First-principles data

Within TM, Mg₃Ta₂NbN₆ in C2/m (remark: doubtful: it includes the strain energy of another functional's geometry) is found to have an E_form of -1.2 eV per atom. MnFe₂Co in R3̄m was studied in DFT-PBEsol (remark: doubtful), where its E_form equals 0.0 eV per atom. Within PET-OMAD-S (machine-learned potential), In2Ga4AsP3Bi2 in C2 is found to have a Debye temperature from elastic constants of 221.4 K. MnPt₅Fe₂ in I4/mmm was studied in BEEF-vdW (remark: not the ground state), where its cell volume per atom equals 15 Å^3/atom. Cs₂HgClBr₃ in Immm ((100)-plane biaxial strain: +0.5%) was studied in DFT-r2SCAN, where its lowest optical-branch frequency at the BZ center (negative for an imaginary mode) equals 31.01 cm-1, its mean clamped-ion dielectric constant equals 3.351 and its n∞ (orientational average) equals 1.831. NbRh₂Cu in P4/mmm (cell parameters taken from ZrRh₂Cu) was studied in DFT-PBEsol, where its product of resistivity and electron mean free path in the ab plane equals 21.29 10⁻¹⁶ Ω m² and its c-axis resistivity–mean free path product equals 23.73 10⁻¹⁶ Ω m². YAlN₂ in P3m1 was studied in vdW-DF2, where its cell volume per atom equals 15 Å^3/atom. Within rVV10, TiIr₂Al in Fm3̄m is found to have an electronic density of states near the Fermi level (within about 0.2 eV) of 1.288 states/eV per atom and a Fermi-surface average of vF of 1.976 10⁵ m/s.